DFT results

According to HSE06 ΔSCF on r2SCAN+rVV10 geometries, a Ru atom (bonded to 10 C, and to Si of the surface) of intact adsorbed RuCp2 on bare (10-10) β-Si3N4 (surface coverage 0.76 nm⁻²) (remark: not checked against measurements; less sure, as electrons probably drifted into a level that the hole pulls down; less sure for a transition metal in a compound) has a core-level Ru 3d5/2 binding-energy shift (relative to Ru bonded to 10 C in gaseous RuCp2) of 2.22 eV.